DFT results

When SnPbGe3Si3 (Pm) ((001) plane strained biaxially by +0.8%) is calculated with HSE06, the calculated smallest direct gap is 0.164 eV.